crystal, symmetry, functional, result
LaBiSb2O8, No. 5, DFT-r2SCAN, crystal density 7.24 g cm⁻³; E_compound − E_competing phases 47 meV per atom; E_coh 4.84 eV atom⁻¹
Cu2CdGeF8, Cmmm, r²SCAN+D4, atomic volume 13.0 Å3/atom
Gd2SbO4Br, No. 123, r²SCAN+rVV10, crystal density 6.87 g cm⁻³; E_compound − E_competing phases 375 meV per atom; E_coh 5.55 eV atom⁻¹
Na4TiS4, No. 121, DD-r²SCANH, "bandgap difference (lowest direct − fundamental, DD-r2SCANH) 0.11 eV"